bismuth cluster of 4 atoms on Ru(0001) precovered with a complete H layer in fcc threefold hollows, most stable 3D or vertical isomer by r2SCAN+rVV10 → d_min(Bi-Bi) in the cluster 3.05 Å, shortest bond length to surface H 2.74 Å, cluster charge by Bader (QTAIM) partitioning 0.86 e, sum of the Hirshfeld spin moments of the cluster atoms 0.0 Bohr magnetons, E_adh, frozen free-cluster reference (positive = bound) 3.57 eV